DFT results

ωB97M-V//r2SCAN+rVV10 predicts that MoO2Cl2 adsorbed on a full inhibitor layer of dichlorodimethylsilane (bound by SiMe2Cl2 + H* → SiC2H6Cl* + HCl; 2.8 per nm²), less one molecule per cell, on amorphous SiO2 with 4.1 OH per nm² (1.45 nm² cell) (remark: not checked against measurements; one patch of a glass that a learned potential made; the slab has a lower form) has a molecular E_ads, negative for exothermic adsorption of -0.72 eV.
HSE06-D3(BJ)//r2SCAN+rVV10 predicts that bis(cyclopentadienyl)dihydridomolybdenum adsorbed on a full inhibitor layer of acetylacetone (enol) (bound by Hacac + NH2* → C5H7O2* + NH3; 3.4 per nm²), less one molecule per cell, on amorphous Si3N4 with 4.3 NH2 and 4.3 NH per nm² (1.16 nm² cell) (remark: not checked against measurements; one patch of a glass that a learned potential made; the slab has a lower form) has a molecular E_ads, negative for exothermic adsorption of -0.77 eV.
r2SCAN+rVV10 predicts that (cyclopentadienyl)tris(dimethylamido)hafnium adsorbed on a full inhibitor layer of HCOOH (bound by HCOOH + OH* → CHO2* + H2O; 6.7 per nm²), less one molecule per cell, on OH-terminated amorphous HfO2 (6.7 OH nm⁻²) (simulation cell cross-section 1.19 nm²) (remark: not checked against measurements; one patch of a glass that a learned potential made) has a molecular E_ads, negative for exothermic adsorption of -1.05 eV.
r2SCAN+rVV10 gives tetrakis(dimethylamido)hafnium adsorbed on a full inhibitor layer of pyrrole (bound by pyrrole → C4H4N* + ½ H2; 4.7 per nm²), less one molecule per cell, on clean (110) facet of W (simulation cell cross-section 1.48 nm²) (remark: not checked against measurements) a molecular E_ads, negative for exothermic adsorption of -1.18 eV.